HSE06 with spin–orbit coupling run on BiAsS3 (Pnma) finished: intrinsic σ/τ at 600 K = 4.7e-05 ×10¹⁸ per Ω m s
r2SCAN with spin–orbit coupling run on Ba5Bi2O2 (P4/mmm, tetragonal) (remark: The undoped crystal's own electrons and holes change the coefficient by 10 μV/K or more up to 10¹⁸ per cm³ at 300 K, up to 10¹⁹ at 600 K and up to 10¹⁹ at 900 K, and the second set's often at heavier doping and lower temperature too. Those values hang on the gap, and on giving electrons and holes the same relaxation time. r2SCAN usually makes a gap too narrow. HSE06 gives these bands a gap of 0.16 eV) finished: undoped conductivity σ along lattice vector a divided by scattering time τ at 600 K = 1.0 ×10¹⁸ per Ω m s
HSE06 with spin–orbit coupling run on AgCuIn2Se4 (I-42m, tetragonal) finished: intrinsic σ/τ at room temperature = 1.3e-05 ×10¹⁸ per Ω m s
HSE06 with spin–orbit coupling run on Ag3SSe3V (R3m, rhombohedral) (remark: The electrons are so heavy that they may hop rather than move in bands, which the calculation assumes) finished: intrinsic σ/τ at 900 K = 0.0015 ×10¹⁸ per Ω m s
r2SCAN with spin–orbit coupling run on arsenic selenide (P-3m1, trigonal) (remark: The undoped crystal's own electrons and holes change the coefficient by 10 μV/K or more up to 10¹⁸ per cm³ at 600 K and up to 10¹⁹ at 900 K, and the second set's often at heavier doping and lower temperature too. Those values, of which some even have their sign reversed, hang on the gap, and on giving electrons and holes the same relaxation time. r2SCAN usually makes a gap too narrow. HSE06 gives these bands a gap of 0.83 eV) finished: intrinsic σ/τ at room temperature = 2.5e-05 ×10¹⁸ per Ω m s
HSE06 with spin–orbit coupling run on BaHfS3 (Pnma) finished: undoped conductivity σ along lattice vector a divided by scattering time τ at 900 K = 5.1e-05 ×10¹⁸ per Ω m s, intrinsic b-axis conductivity normalised by the relaxation time τ at 900 K = 6.7e-05 ×10¹⁸ per Ω m s, undoped electrical conductivity over relaxation time along the c axis at 900 K = 4.6e-05 ×10¹⁸ per Ω m s
HSE06 with spin–orbit coupling run on SrCd2P2 (P-3m1) finished: undoped conductivity σ along lattice vector a divided by scattering time τ at 900 K = 0.00061 ×10¹⁸ per Ω m s, undoped electrical conductivity over relaxation time along the c axis at 900 K = 0.00033 ×10¹⁸ per Ω m s
HSE06 with spin–orbit coupling run on O6Rh2U (P42/mnm, tetragonal) (remark: The electrons are so heavy that they may hop rather than move in bands, which the calculation assumes) finished: undoped conductivity σ along lattice vector a divided by scattering time τ at 900 K = 0.00012 ×10¹⁸ per Ω m s, undoped electrical conductivity over relaxation time along the c axis at 900 K = 0.00011 ×10¹⁸ per Ω m s